Calculated properties

[optB88-vdW//rev-vdW-DF2] *MoO₂(CH₃)Br + *H → *MoO₂Br + *CH₄ on Mo(110) (remark: the same calculation in rev-vdW-DF2 missed its lab check; only an estimate, as no saddle converged): Ea relative to separately adsorbed reactants = 1.61 eV
[DD-r2SCAN] alpha-quartz silicon dioxide [#154], Cuᵢ defect, net spin 1 μB at charge 0 and 0 μB at charge -1, in a metastable form at charge 0 (remark: one charge is never the lowest (negative U)): charge-state transition level (0/-1) referenced to the VBM = 5.62 eV, charge-state transition level (0/-1) under the CBM = 4.97 eV
[scalar-relativistic CCSD(T)] two-atom system of uncharged Ne and Lu in free space, lowest electronic state found, spin-unrestricted (remark: unlike r2SCAN's): N↑ − N↓ at 0.7 Å separation = 3, N↑ − N↓ at 0.8 Å separation = 3
[r2SCAN+rVV10] bare GeO₂ rutile (110), etch step HCl(g) → Cl (on 1 Ge) + H (on 1 O) (HCl splitting its H-Cl bond, starting over Ge and O), 1.07 nm² cell (remark: sensitive to the slab's thickness): HOMO level of the slab before the etch step (E_vac = 0) = -8.28 eV, pre-reaction lowest unoccupied energy level of the slab with respect to vacuum = -6.02 eV, shift in the cell's outward dipole moment in the adsorbed-product state, referenced to the surface before the step = 0.08 e Å
[DFT (r2SCAN)] silicon, Zrᵢ defect, net spin 3 μB at charge +1 and 2 μB at charge 0 (remark: the spin is unsure; such barriers missed their lab check, and real ones can be far lower): Eb (Marcus), electron capture, q = +1 = 0.15 eV, classical hole trapping barrier from configuration-coordinate potential energy curves, defect charge 0 before capture = 1.09 eV, activation barrier for capture of a hole at charge 0, Marcus model = 1.42 eV
[r2SCAN+rVV10 + harmonic transition-state theory on rescaled rev-vdW-DF2 geometries and vibrations] sulfur in-diffusion at Rh(111), 1.8 S atoms/nm², from its most stable site up to 2.15 Å deep to that 2.15 to 4.3 Å deep (remark: not checked against measurements; the slab may have a lower magnetic state; a host atom moved far off its site; rough, as the saddle is mainly a motion of other atoms; the saddle leads to a state with a displaced host atom): log₁₀(k/s⁻¹) at 200 °C = -17.4, log₁₀(k/s⁻¹) at 300 °C = -12.1, log₁₀(k/s⁻¹) at 400 °C = -8.4
[r2SCAN on r2SCAN+rVV10 geometries] clean TiN(100), O atom (bonded to C and Si, and to Ti of the surface) of intact adsorbed SiMe3(OMe), coverage 0.86 per nm²: ground-state QTAIM charge of O = -1.39 e
[transition-state theory on HSE06-D3(BJ)//r2SCAN+rVV10] amorphous Al₂O₃ surface with an OH density of 7.2 nm⁻², (cyclopentadienyl)indium adsorbed, 1.11 nm² cell, gas at 10 Pa (remark: not checked against measurements; one patch of a glass that a learned potential made; the adsorbed molecule has a nearly broken bond; the slab has a lower form): log₁₀ of the equilibrium fractional surface coverage of the undissociated molecule at 250 °C, reactions excluded = -4.0
[HSE06 on r2SCAN geometries] amorphous In-Ga oxide (In:Ga = 1:1), O atom (bonded to 2 In and 2 Ga; 2.73 Å from the defect) at an O vacancy holding one H (charge +1; as H on metal; the missing O was bonded to 1 In and 2 Ga; nearest metals Ga at 1.8 Å, Ga at 2.2 Å, In at 2.5 Å, Ga at 2.8 Å and In at 3.6 Å) (remark: such values missed their lab check; a learned potential made the glass): oxygen-17 quadrupolar coupling C_Q = -3.06 MHz
[LAK on r2SCAN geometries] amorphous In-Ga-Zn oxide (In:Ga:Zn = 1:1:2), Zn atom (bonded to 4 O; 3.92 Å from the defect) at an O vacancy holding one H (charge +1; as H on metal; the missing O was bonded to 1 In, 1 Ga and 1 Zn; nearest metals Ga at 1.6 Å, In at 2.1 Å, Zn at 2.4 Å, Zn at 3.2 Å and Zn at 3.3 Å) (remark: such values missed their lab check; a learned potential made the glass; the sign means little, as η is near 1): ⁶⁷Zn quadrupolar coupling constant C_Q = -10.9 MHz
[HSE06 on r2SCAN+rVV10 geometries] isolated slab with 6 metal-atom layers built from bulk P21/c HfO₂ in the (010) orientation, with 2 × (O added as a peroxide) on each face per 26 Å² cell (remark: this method missed its lab check; the k-mesh can miss a band edge): ionisation potential from the bulk valence band maximum averaged over the two faces = 8.96 eV
[RPBE//rev-vdW-DF2] the reaction AlH2(Me-amd)* → AlH(Me-amd)* + H* on Al/Ni-terminated NiAl(110), Me-amd: N,N'-dimethylacetamidinate: activation energy (Ea) relative to the adsorbed reactant state = 0.08 eV, Ea,app (from the gas-phase reactant) = -1.25 eV